PBEsol+SOC gives ReNi$_{7}$ (Fm$\bar{3}$m) a N(E) within ~0.2 eV of E$_{F}$ of 1.580 states/eV per atom, a largest atomic spin magnetic moment of 0.587 Bohr magnetons and a maximum absolute m$_{orb}$ over all atomic sites of 0.058 Bohr magnetons. DFT-HSE06 gives Cs$_{2}$SnCl$_{5}$Br (I4mm) (on the lattice of Cs2GeCl5Br) a theoretical E$_{gap}$ of 3.7 eV. DFT-PBEsol gives CoIn (C2/m) a N(E) within ~0.2 eV of E$_{F}$ of 1.068 states/eV per atom, a spin polarization near the Fermi level of -57.80 % and a largest atomic spin magnetic moment of 1.098 Bohr magnetons. DFT-PBEsol predicts that ZrCrSb (Pnma) has a V/N of 19 Å³/atom. DFT-HSE06 predicts that Zr4W (I4/m) (on the lattice of Ta4W) has a N(E) within ~0.2 eV of E$_{F}$ of 0.831 states/eV per atom. TASK gives Zn$_{2}$GeSiN$_{4}$ (I$\bar{4}$2m) a theoretical E$_{gap}$ of 2.8 eV. PBEsol+DMFT gives anti-CdI2-type Ti$_{2}$O (+0.5% uniaxial strain along [0001]) a long-time d-shell moment in the paramagnet (maximum over sites) of 0.079 Bohr magnetons, a largest unscreened (instantaneous) d-shell local moment of 1.576 Bohr magnetons and a quasiparticle mass enhancement of 1.223. DFT-r2SCAN gives Ag$_{5}$Al$_{4}$ (Immm) (+2.4% biaxial strain in the (010) plane) a V/N of 17 Å³/atom. SevenNet-l3i5+D3(BJ) (machine-learned potential) predicts that Sr$_{2}$PdH$_{4}$ (I4/mmm) has a heat of formation of -0.6 eV atom⁻¹. DFT-PBEsol gives SrSiNbVO$_{8}$ (P3) (remark: doubtful) an electron band mass of 4.05 m0. HSEsol gives Ca3MgMo4O16 (C2) a theoretical minimum vertical band gap of 4.161 eV. DFT-HSE06 predicts that MgAgGaSe3 (Cm) (remark: doubtful: it includes the strain energy of another functional's geometry) has a heat of formation of -0.8 eV atom⁻¹.